First-principles data

InGaNAs [Pmc21], silicon incorporated on the nitrogen sublattice (SiN), 1 in 8
functional: r²SCAN
net spin moment of the cell: 0.940 μB
largest spin moment on one atom: 0.171 μB

magnesium vanadium oxide Mg2V2O7 [C2/m], neutral oxygen-site vacancy (v_O) (2-fold site), 33-atom cell
functional: LDA
net spin moment of the cell: 2 μB
largest spin moment on one atom: 0.829 μB

chalcopyrite MgSiP2, gold incorporated on the magnesium sublattice (AuMg), 1 in 16
functional: GGA-PBEsol
remark: doubtful: the moment doesn't fit the electron count, so bands are partly filled on this k-mesh
net spin moment of the cell: 0.753 μB
largest spin moment on one atom: 0.115 μB

cesium vanadium fluoride Cs2VF6 [Fm-3m], chromium incorporated on the vanadium sublattice (Cr_V), 1 in 4
functional: r²SCAN
net spin moment of the cell: 5 μB

calcium tin oxide Ca6SnO8 [Fm-3m], bismuth incorporated on the tin sublattice (BiSn), 1 in 4
functional: GGA-PBEsol
net spin moment of the cell: 0.998 μB
largest spin moment on one atom: 0.172 μB

Ga7P3AsSb3 [P1], neutral gallium-site vacancy (VGa) (site 2 of 7), 42-atom cell
functional: LDA
remark: doubtful
net spin moment of the cell: 0.185 μB
largest spin moment on one atom: 0.032 μB

elpasolite-type K2LiFeF6, oxygen incorporated on the fluorine sublattice (OF), 1 in 24
functional: r2SCAN+rVV10
net spin moment of the cell: 19 μB
largest spin moment on one atom: 4.156 μB

Ra2IrNiO6 [Fm-3m], neutral O vacancy, 30-atom cell
functional: PBE0
net spin moment of the cell: 13 μB
largest spin moment on one atom: 1.768 μB

calcite-type FeBO3, tin incorporated on the iron sublattice (SnFe), 1 in 8
functional: AM05
remark: doubtful: the moment doesn't fit the electron count, so bands are partly filled on this k-mesh
net spin moment of the cell: 4.345 μB
largest spin moment on one atom: 3.797 μB

Gd2GeO5 [P21/c], Sc substituting for Ge, 1 in 4
functional: GGA-PBEsol
net spin moment of the cell: 55 μB
largest spin moment on one atom: 6.849 μB

magnesium cadmium zinc telluride Mg3Cd2ZnTe6 [P-4m2], bismuth incorporated on the tellurium sublattice (BiTe) (site 2 of 3), 1 in 24
functional: LDA
remark: doubtful
net spin moment of the cell: 0.985 μB
largest spin moment on one atom: 0.359 μB

calcium vanadium oxide CaV2O5 [P21/m], lithium incorporated on the calcium sublattice (Li_Ca), 1 in 4
functional: r2SCAN+rVV10
remark: doubtful
net spin moment of the cell: 0.009 μB
largest spin moment on one atom: 0.760 μB

zirconium lead oxide Zr3PbO8 [I-42m], neutral zirconium-site vacancy (VZr) (8-fold site), 24-atom cell
functional: Hartree-Fock
net spin moment of the cell: 4 μB
largest spin moment on one atom: 0.944 μB

ZnS [P3m1], Ir substituting for Zn (site 1 of 8), 3.12% Ir
functional: GGA-PBEsol
remark: doubtful: the moment doesn't fit the electron count, so bands are partly filled on this k-mesh
net spin moment of the cell: 1.222 μB
largest spin moment on one atom: 0.544 μB

CaLa2RuO6 [P21/c], neutral La interstitial, 40-atom cell
functional: BEEF-vdW
net spin moment of the cell: 5 μB
largest spin moment on one atom: 1.421 μB

strontium titanium oxide Sr2Ti3O8 [C2/m], indium incorporated on the titanium sublattice (InTi) (site 2 of 2), 1 in 6
functional: r2SCAN+D3(BJ)-ATM
net spin moment of the cell: 1 μB
largest spin moment on one atom: 0.472 μB

ZnMoO4 [P2/c], Sb substituting for Mo, 1 in 4
functional: GGA-PBEsol
net spin moment of the cell: 0.992 μB
largest spin moment on one atom: 0.172 μB

yttrium gold oxide Y7AuO12 [C2/c], far pair
functional: GGA-PBEsol
net spin moment of the cell: 4 μB
largest spin moment on one atom: 0.826 μB

barium strontium tantalum oxide Ba3SrTa2O9 [P-3m1], aluminum incorporated on the tantalum sublattice (AlTa), 1 in 4
functional: GGA-PBEsol
net spin moment of the cell: 2 μB
largest spin moment on one atom: 0.481 μB

wolframite-type InVO4 [P2/c], phosphorus incorporated on the oxygen sublattice (P_O) (2-fold site), 3.12% P
functional: r²SCAN
net spin moment of the cell: 1 μB
largest spin moment on one atom: 0.686 μB

ordered In0.25Ga0.75P0.5As0.5 [Amm2], tin incorporated on the arsenic sublattice (SnAs), 1 in 8
functional: PBEsol+D3
remark: doubtful
net spin moment of the cell: 0.000 μB
largest spin moment on one atom: 0.000 μB

lithium niobium oxide LiNb3O8 [P1], neutral niobium-site vacancy (VNb) (site 3 of 3), 36-atom cell
functional: LDA
net spin moment of the cell: 2.929 μB
largest spin moment on one atom: 0.952 μB

hafnium vanadium fluoride HfVF6 [Fm-3m], niobium incorporated on the vanadium sublattice (Nb_V), 1 in 4
functional: GGA-PBEsol
remark: doubtful: a missing or small moment may come from starting with too little spin, or none
net spin moment of the cell: 6 μB

rubidium sodium phosphide Rb2NaP [P63/mmc], neutral phosphorus-site vacancy (VP), 32-atom cell
functional: r²SCAN
net spin moment of the cell: 1 μB
largest spin moment on one atom: 0.028 μB